- gaseous AlCl(NHMe), name: chloro(methylamido)aluminium: binary-encounter-Bethe (BEB) theory on Hartree-Fock orbitals with an ωB97M-V threshold (remark: not checked against measurements) total electron impact ionisation cross-section at 10 eV 0.341 Å², total electron impact ionisation cross-section at 12 eV 0.856 Å², total electron impact ionisation cross-section at 15 eV 2.15 Å², total electron impact ionisation cross-section at 20 eV 4.79 Å², total electron impact ionisation cross-section at 30 eV 8.28 Å², total electron impact ionisation cross-section at 50 eV 10.9 Å²
- gaseous SiCl2(NCMe), name: (acetonitrile)dichlorosilicon: binary-encounter-Bethe (BEB) theory on Hartree-Fock orbitals with an ωB97M-V threshold (remark: not checked against measurements) total electron impact ionisation cross-section at 10 eV 0.500 Å², total electron impact ionisation cross-section at 12 eV 1.17 Å², total electron impact ionisation cross-section at 15 eV 3.12 Å², total electron impact ionisation cross-section at 20 eV 6.62 Å², total electron impact ionisation cross-section at 30 eV 11.5 Å², total electron impact ionisation cross-section at 50 eV 15.3 Å²
- gaseous NiCl2(cod), name: dichloro(1,5-cyclooctadiene)nickel: binary-encounter-Bethe (BEB) theory on Hartree-Fock orbitals with an ωB97M-V threshold (remark: not checked against measurements; Hartree-Fock's electronic state may differ from DFT's) total electron impact ionisation cross-section at 10 eV 0.0976 Å², total electron impact ionisation cross-section at 12 eV 0.878 Å², total electron impact ionisation cross-section at 15 eV 3.58 Å², total electron impact ionisation cross-section at 20 eV 9.04 Å², total electron impact ionisation cross-section at 30 eV 17.3 Å², total electron impact ionisation cross-section at 50 eV 24.7 Å²
- gaseous ZrCl3(SMe), name: trichloro(methanethiolato)zirconium: binary-encounter-Bethe (BEB) theory on Hartree-Fock orbitals with an ωB97M-V threshold (remark: not checked against measurements; Hartree-Fock's electronic state may differ from DFT's) total electron impact ionisation cross-section at 10 eV 0.0326 Å², total electron impact ionisation cross-section at 12 eV 0.424 Å², total electron impact ionisation cross-section at 15 eV 2.23 Å², total electron impact ionisation cross-section at 20 eV 6.87 Å², total electron impact ionisation cross-section at 30 eV 12.9 Å², total electron impact ionisation cross-section at 50 eV 17.7 Å²
- gaseous Mg(OH)(OtBu), name: (tert-butoxo)(hydroxo)magnesium: binary-encounter-Bethe (BEB) theory on Hartree-Fock orbitals with an ωB97M-V threshold (remark: not checked against measurements) total electron impact ionisation cross-section at 10 eV 0.164 Å², total electron impact ionisation cross-section at 12 eV 0.643 Å², total electron impact ionisation cross-section at 15 eV 2.07 Å², total electron impact ionisation cross-section at 20 eV 5.66 Å², total electron impact ionisation cross-section at 30 eV 11.0 Å², total electron impact ionisation cross-section at 50 eV 15.6 Å²
- gaseous CdBr, name: cadmium monobromide: binary-encounter-Bethe (BEB) theory on Hartree-Fock orbitals with an ωB97M-V threshold (remark: not checked against measurements) total electron impact ionisation cross-section at 10 eV 0.246 Å², total electron impact ionisation cross-section at 12 eV 1.06 Å², total electron impact ionisation cross-section at 15 eV 2.65 Å², total electron impact ionisation cross-section at 20 eV 4.57 Å², total electron impact ionisation cross-section at 30 eV 6.90 Å², total electron impact ionisation cross-section at 50 eV 8.52 Å²
- gaseous MgH2, name: magnesium dihydride: binary-encounter-Bethe (BEB) theory on Hartree-Fock orbitals with an ωB97M-V threshold (remark: not checked against measurements) total electron impact ionisation cross-section at 10 eV 0.0367 Å², total electron impact ionisation cross-section at 12 eV 0.572 Å², total electron impact ionisation cross-section at 15 eV 1.66 Å², total electron impact ionisation cross-section at 20 eV 2.92 Å², total electron impact ionisation cross-section at 30 eV 4.05 Å², total electron impact ionisation cross-section at 50 eV 4.39 Å²
- gaseous WCl2(OH), name: dichloro(hydroxo)tungsten: binary-encounter-Bethe (BEB) theory on Hartree-Fock orbitals with an ωB97M-V threshold (remark: not checked against measurements; Hartree-Fock's electronic state may differ from DFT's) total electron impact ionisation cross-section at 10 eV 0.147 Å², total electron impact ionisation cross-section at 12 eV 0.440 Å², total electron impact ionisation cross-section at 15 eV 1.60 Å², total electron impact ionisation cross-section at 20 eV 4.55 Å², total electron impact ionisation cross-section at 30 eV 8.45 Å², total electron impact ionisation cross-section at 50 eV 11.6 Å²
- gaseous OsI2, name: osmium diiodide: binary-encounter-Bethe (BEB) theory on Hartree-Fock orbitals with an ωB97M-V threshold (remark: not checked against measurements; its ionization threshold is unsure; Hartree-Fock's electronic state may differ from DFT's) total electron impact ionisation cross-section at 10 eV 0.111 Å², total electron impact ionisation cross-section at 12 eV 1.43 Å², total electron impact ionisation cross-section at 15 eV 4.20 Å², total electron impact ionisation cross-section at 20 eV 8.04 Å², total electron impact ionisation cross-section at 30 eV 12.3 Å², total electron impact ionisation cross-section at 50 eV 14.9 Å²
- gaseous SiH(NMe2), name: (dimethylamido)hydridosilicon: binary-encounter-Bethe (BEB) theory on Hartree-Fock orbitals with an ωB97M-V threshold (remark: not checked against measurements) total electron impact ionisation cross-section at 10 eV 0.476 Å², total electron impact ionisation cross-section at 12 eV 1.25 Å², total electron impact ionisation cross-section at 15 eV 2.44 Å², total electron impact ionisation cross-section at 20 eV 4.94 Å², total electron impact ionisation cross-section at 30 eV 8.49 Å², total electron impact ionisation cross-section at 50 eV 11.2 Å²
- gaseous Ga(SiH3)3, name: tris(silyl)gallium: binary-encounter-Bethe (BEB) theory on Hartree-Fock orbitals with an ωB97M-V threshold (remark: not checked against measurements) total electron impact ionisation cross-section at 10 eV 0.437 Å², total electron impact ionisation cross-section at 12 eV 1.36 Å², total electron impact ionisation cross-section at 15 eV 3.65 Å², total electron impact ionisation cross-section at 20 eV 7.92 Å², total electron impact ionisation cross-section at 30 eV 13.4 Å², total electron impact ionisation cross-section at 50 eV 16.6 Å²
- gaseous GeH(GeH3), name: (germyl)hydridogermanium: binary-encounter-Bethe (BEB) theory on Hartree-Fock orbitals with an ωB97M-V threshold (remark: not checked against measurements) total electron impact ionisation cross-section at 10 eV 0.407 Å², total electron impact ionisation cross-section at 12 eV 1.20 Å², total electron impact ionisation cross-section at 15 eV 2.90 Å², total electron impact ionisation cross-section at 20 eV 5.28 Å², total electron impact ionisation cross-section at 30 eV 8.09 Å², total electron impact ionisation cross-section at 50 eV 9.44 Å²
- gaseous Ge(OH)(dmap), name: (1-dimethylamino-2-propoxo)(hydroxo)germanium: binary-encounter-Bethe (BEB) theory on Hartree-Fock orbitals with an ωB97M-V threshold (remark: not checked against measurements) total electron impact ionisation cross-section at 10 eV 0.395 Å², total electron impact ionisation cross-section at 12 eV 0.939 Å², total electron impact ionisation cross-section at 15 eV 2.46 Å², total electron impact ionisation cross-section at 20 eV 6.60 Å², total electron impact ionisation cross-section at 30 eV 13.3 Å², total electron impact ionisation cross-section at 50 eV 19.3 Å²
- gaseous SiH3(hmds), name: (bis(trimethylsilyl)amino)silane: binary-encounter-Bethe (BEB) theory on Hartree-Fock orbitals with an ωB97M-V threshold (remark: not checked against measurements) total electron impact ionisation cross-section at 10 eV 0.185 Å², total electron impact ionisation cross-section at 12 eV 0.618 Å², total electron impact ionisation cross-section at 15 eV 2.88 Å², total electron impact ionisation cross-section at 20 eV 9.77 Å², total electron impact ionisation cross-section at 30 eV 19.7 Å², total electron impact ionisation cross-section at 50 eV 27.5 Å²
- gaseous WFCl, name: chlorofluorotungsten: binary-encounter-Bethe (BEB) theory on Hartree-Fock orbitals with an ωB97M-V threshold (remark: not checked against measurements; its ionization threshold is unsure; Hartree-Fock's electronic state may differ from DFT's; a ground state's spin is unsure) total electron impact ionisation cross-section at 10 eV 0.167 Å², total electron impact ionisation cross-section at 12 eV 0.551 Å², total electron impact ionisation cross-section at 15 eV 1.45 Å², total electron impact ionisation cross-section at 20 eV 3.33 Å², total electron impact ionisation cross-section at 30 eV 5.93 Å², total electron impact ionisation cross-section at 50 eV 7.97 Å²
- gaseous RhBr2, name: rhodium dibromide: binary-encounter-Bethe (BEB) theory on Hartree-Fock orbitals with an ωB97M-V threshold (remark: not checked against measurements; Hartree-Fock's electronic state may differ from DFT's) total electron impact ionisation cross-section at 10 eV 0.0121 Å², total electron impact ionisation cross-section at 12 eV 0.576 Å², total electron impact ionisation cross-section at 15 eV 2.62 Å², total electron impact ionisation cross-section at 20 eV 5.64 Å², total electron impact ionisation cross-section at 30 eV 9.34 Å², total electron impact ionisation cross-section at 50 eV 12.0 Å²
- gaseous SnMeCl, name: chloro(methyl)tin: binary-encounter-Bethe (BEB) theory on Hartree-Fock orbitals with an ωB97M-V threshold (remark: not checked against measurements) total electron impact ionisation cross-section at 10 eV 0.299 Å², total electron impact ionisation cross-section at 12 eV 0.819 Å², total electron impact ionisation cross-section at 15 eV 2.32 Å², total electron impact ionisation cross-section at 20 eV 5.00 Å², total electron impact ionisation cross-section at 30 eV 8.23 Å², total electron impact ionisation cross-section at 50 eV 10.4 Å²
- gaseous Et2S2, name: diethyl disulfide: binary-encounter-Bethe (BEB) theory on Hartree-Fock orbitals with an ωB97M-V threshold (remark: not checked against measurements) total electron impact ionisation cross-section at 10 eV 0.370 Å², total electron impact ionisation cross-section at 12 eV 1.20 Å², total electron impact ionisation cross-section at 15 eV 3.02 Å², total electron impact ionisation cross-section at 20 eV 7.08 Å², total electron impact ionisation cross-section at 30 eV 12.9 Å², total electron impact ionisation cross-section at 50 eV 17.4 Å²
- gaseous In(MeCp), name: (methylcyclopentadienyl)indium: binary-encounter-Bethe (BEB) theory on Hartree-Fock orbitals with an ωB97M-V threshold (remark: not checked against measurements) total electron impact ionisation cross-section at 10 eV 1.22 Å², total electron impact ionisation cross-section at 12 eV 2.60 Å², total electron impact ionisation cross-section at 15 eV 4.47 Å², total electron impact ionisation cross-section at 20 eV 8.07 Å², total electron impact ionisation cross-section at 30 eV 13.1 Å², total electron impact ionisation cross-section at 50 eV 17.3 Å²
- gaseous CrO2(NH2)2, name: diamidodioxochromium: binary-encounter-Bethe (BEB) theory on Hartree-Fock orbitals with an ωB97M-V threshold (remark: not checked against measurements; its ionization threshold is unsure; Hartree-Fock's electronic state may differ from DFT's; a structure keeps a stray imaginary mode) total electron impact ionisation cross-section at 10 eV 0.0721 Å², total electron impact ionisation cross-section at 12 eV 0.322 Å², total electron impact ionisation cross-section at 15 eV 0.897 Å², total electron impact ionisation cross-section at 20 eV 2.70 Å², total electron impact ionisation cross-section at 30 eV 5.87 Å², total electron impact ionisation cross-section at 50 eV 8.98 Å²
- gaseous GeF(dmamp), name: (1-dimethylamino-2-methyl-2-propoxo)fluorogermanium: binary-encounter-Bethe (BEB) theory on Hartree-Fock orbitals with an ωB97M-V threshold (remark: not checked against measurements) total electron impact ionisation cross-section at 10 eV 0.239 Å², total electron impact ionisation cross-section at 12 eV 0.691 Å², total electron impact ionisation cross-section at 15 eV 2.04 Å², total electron impact ionisation cross-section at 20 eV 6.26 Å², total electron impact ionisation cross-section at 30 eV 13.4 Å², total electron impact ionisation cross-section at 50 eV 20.0 Å²
- gaseous CFI, name: fluoroiodomethylene: binary-encounter-Bethe (BEB) theory on Hartree-Fock orbitals with an ωB97M-V threshold (remark: not checked against measurements) total electron impact ionisation cross-section at 10 eV 0.0306 Å², total electron impact ionisation cross-section at 12 eV 0.640 Å², total electron impact ionisation cross-section at 15 eV 1.90 Å², total electron impact ionisation cross-section at 20 eV 3.53 Å², total electron impact ionisation cross-section at 30 eV 5.67 Å², total electron impact ionisation cross-section at 50 eV 7.28 Å²
- gaseous GeCl3(Me-amd), name: trichloro(N,N'-dimethylacetamidinato)germane: binary-encounter-Bethe (BEB) theory on Hartree-Fock orbitals with an ωB97M-V threshold (remark: not checked against measurements) total electron impact ionisation cross-section at 10 eV 0.173 Å², total electron impact ionisation cross-section at 12 eV 0.589 Å², total electron impact ionisation cross-section at 15 eV 3.04 Å², total electron impact ionisation cross-section at 20 eV 8.45 Å², total electron impact ionisation cross-section at 30 eV 16.6 Å², total electron impact ionisation cross-section at 50 eV 23.7 Å²
- gaseous GeMe3(dmae), name: (2-dimethylaminoethoxy)trimethylgermane: binary-encounter-Bethe (BEB) theory on Hartree-Fock orbitals with an ωB97M-V threshold (remark: not checked against measurements) total electron impact ionisation cross-section at 10 eV 0.283 Å², total electron impact ionisation cross-section at 12 eV 0.869 Å², total electron impact ionisation cross-section at 15 eV 2.69 Å², total electron impact ionisation cross-section at 20 eV 8.27 Å², total electron impact ionisation cross-section at 30 eV 16.8 Å², total electron impact ionisation cross-section at 50 eV 24.2 Å²